Simulation summary

Li2Ti3Pt2CuAl3 [#44] by r2SCAN, on the structure from B3LYP => electronic permittivity in r2SCAN 23.92
La7Pt3 [#186], (10-12) surface plane by r2SCAN => surface energy 0.86 J/m2